CaMg4Au2 (P42/mnm), (100) surface
functional: DFT (r2SCAN)
WF: 3.2 eV

TaW (Cmmm)
functional: r2SCAN+rVV10
modulus of rigidity (G): 80 GPa
modulus of elasticity in tension: 218 GPa

Ba3In3N5 (C2/c, monoclinic)
functional: DFT (r2SCAN)
magnetic moment per atom: 0.0 Bohr magnetons per atom

BaMn2O(PO4)2 (C2, monoclinic)
functional: r2SCAN+U
V/N: 13 Å³ per atom